Computed values

## methylated amorphous SiO2 (a model of SiOCH), with 2.8 Si-CH3 and 1.4 OH per nm², reaction BuPO3H2 → O2P(OH)Bu* + H* (by O-H scission, opening one of the surface's Si-O bonds; BuPO3H2 = butylphosphonic acid), 1.45 nm² cell
r²SCAN+rVV10 results
remark: this method missed its lab check on barriers; a lower path may exist; one patch of a glass that a learned potential made; the slab may have a lower form
activation barrier from the adsorbed state: 1.63 eV
ΔETS (vs. separated reactants): 0.34 eV

## Cl-terminated Si(110), reaction P(SiH3)3(g) + Cl* → P(SiH3)2* + SiH3Cl(g) (exchange with a surface group; the two bonds swap partners) at a surface Si atom, lateral cell area of 1.25 nm²
HSE06-D3(BJ)//r²SCAN+rVV10 results
remark: not checked against measurements; includes the strain of a crowded layer; the saddle may be that of another motion
activation energy from the adsorbed state: 3.34 eV
relative energy of the transition state (zero = separated reactants): 2.85 eV
reverse activation barrier measured from the adsorbed final state: 2.70 eV
ΔE‡_overall, largest rise from any state to a subsequent one, desorption step included: 3.34 eV